r²SCAN+rVV10 run on Sr₃BiI₃ (space group Pm3̄m) finished: shear modulus = 16 GPa, Young's modulus = 40 GPa
r2SCAN run on Nb₆V₂O₇ (space group Fm3̄m) finished: net moment = 0.1 μB/atom
r2SCAN run on Ta7Rh24Pt9 (space group P-6m2), no spin finished: calculated band gap = 0.0 eV
r²SCAN+rVV10 run on Ag2In2Te3Se (space group P-4), no spin finished: density = 5.91 g/cm³, cohesive energy = 3.09 eV/atom
r²SCAN+rVV10 run on BiVWO₇ (space group P1̄) finished: volume = 13 Å³/atom
r²SCAN+rVV10 run on Hf₁₉C₁₆As₄ (space group P3̄m1) finished: bulk modulus = 217 GPa
r2SCAN run on Al₃V₃O₈ (space group R3m), Vac_O⁰ finished: change of the net moment by a vacancy = 0.27 μB
r2SCAN run on (110) Co₃In₆Te surface (space group I4/mmm) (remark: perhaps lowered by a distortion) finished: surface energy = 0.7 J/m2
r²SCAN+D4 run on PtAu₂ (space group P3̄m1) finished: density = 19.76 g/cm³, energy above competing phases = 10 meV/atom, states at Fermi level = 0.40 per eV per atom
r²SCAN+rVV10 run on Pb₃Se₂S (space group Pmmn) finished: bulk modulus = 56 GPa
HSE06 run on olivine LiFePO₄ finished: calculated band gap = 4.2 eV
r2SCAN run on (101̄2) PdSn₄ surface (space group P3₁21) finished: surface energy = 0.5 J/m2
r2SCAN run on Ti₂Re₃Al (space group P6₃/mmc) finished: shear modulus = 101 GPa, Young's modulus = 265 GPa
HSE06 run on KLiO (space group Pnma) finished: net moment = 0.0 μB/atom
r2SCAN run on Hf₂N₂Po (space group P4̄m2) (remark: another defect is cheaper) finished: energy of the cheapest swap of two unlike atoms = 8.67 eV
r2SCAN run on Rh₃CuGa₆ (space group P3m1) finished: density = 8.56 g/cm³, energy above competing phases = 38 meV/atom, cohesive energy = 4.21 eV/atom, states at Fermi level = 0.36 per eV per atom